Simulation summary

Task: estimate the r2SCAN+rVV10 result for a C atom (in C2H6Al; bonded to 3 H and Al, and to Hf of the surface) of the adsorbed product of the step O-H* + AlMe3 → O-AlMe2* + CH4 on HfO2(-111) (monoclinic, hydroxylated, 2.3 terminal OH nm⁻² + 2.3 bridging OH nm⁻²) (adsorbed at a surface density of 0.76 × 10¹⁴ per cm²) (remark: the product may have lower forms).
Answer: C-H bond length (min) 1.09 angstrom, max. C-H bond distance 1.10 angstrom, C-Al bond distance 2.02 angstrom, bond length between adsorbate C and surface Hf 2.85 angstrom and height above the topmost non-hydrogen atom of the adsorbate-free surface 1.2 angstrom

Task: estimate the r2SCAN+rVV10 result for a C atom (in C2H5; bonded to 3 H and C) of the adsorbed product of the step ZnEt* → Zn* + Et* (earlier: ZnEt2 dissociates at its bond to Et) on bare Co(0001) slab (adsorbed at a surface density of 1.19 × 10¹⁴ per cm²) (remark: the product may have lower forms).
Answer: C-H bond length (min) 1.09 angstrom, max. C-H bond distance 1.10 angstrom, internuclear distance of the carbon-carbon bond 1.54 angstrom and height above the topmost non-hydrogen atom of the adsorbate-free surface 2.8 angstrom

Task: estimate the r2SCAN+rVV10 result for a C atom (bonded to 2 H and 2 C) of intact adsorbed Si(nPr)(OMe)3 on (001)-oriented anatase TiO2 after surface hydroxylation (4.7 × 10¹⁴ terminal OH groups/cm²) (adsorbed at a surface density of 0.78 × 10¹⁴ per cm²) (remark: the real surface's full reconstruction is left out).
Answer: C-H bond length (min) 1.09 angstrom, max. C-H bond distance 1.10 angstrom, C-C bond length (min) 1.52 angstrom, maximum C–C bond length 1.53 angstrom and height above the topmost non-hydrogen atom of the adsorbate-free surface 1.7 angstrom

Task: estimate the r2SCAN+rVV10 result for a C atom (in a molecule with no bond to the surface; bonded to 3 H and N; one of 4 alike) of intact adsorbed tetramethylethylenediamine on OH-terminated α-cristobalite SiO2(101) bearing 4.9 single Si–OH groups per square nanometer (adsorbed at a surface density of 0.61 × 10¹⁴ per cm²).
Answer: C-H bond length (min) 1.09 angstrom, max. C-H bond distance 1.10 angstrom, C-N bond distance 1.46 angstrom and height above the topmost non-hydrogen atom of the adsorbate-free surface 1.7 angstrom